Calculated properties

trigonal Pb2SeSnTe2 (P3m1), (11-20) slab, 11.1 Å film by MS0 → calculated band gap Eg 0.71 eV